Calculated properties

wet-etch step in which aqueous OH⁻ cleaves SiH2F-H at the Si-H bond, with 3 extra explicit water molecules and 1 M etchant, via an associative route by ωB97M-V/C-PCM//B3LYP-D4 (remark: this method missed its lab check) → Gibbs free energy of association of the separated reactants into the reactant complex at 25 °C 38.0 kJ mol⁻¹, Gibbs free energy of the intermediate (adduct) relative to the separated reactants at 25 °C -29.2 kJ mol⁻¹, free energy of the second transition state (Si–H bond breaking with 2 hydrogen transfers) with respect to the isolated reactants at 25 °C 28.6 kJ mol⁻¹, Gibbs free energy of the product complex relative to the separated reactants at 25 °C -109.2 kJ mol⁻¹
cleavage of the Si–H bond in the Si(SiH3)3–H cluster model of silicon by F⁻ in aqueous solution, microsolvated by 3 additional H2O, c(etchant) = 1 mol/L, direct path without an adduct by ωB97M-V/SMD//B3LYP-D4 (remark: this method missed its lab check) → Gibbs free energy of association of the separated reactants into the reactant complex at 25 °C 30.3 kJ mol⁻¹, transition-state Gibbs energy with respect to the separated reactants at 25 °C (Si-F bond forming, Si-H bond breaking, hydrogen transfer) 129.8 kJ mol⁻¹, Gibbs free energy of the product complex relative to the separated reactants at 25 °C 2.9 kJ mol⁻¹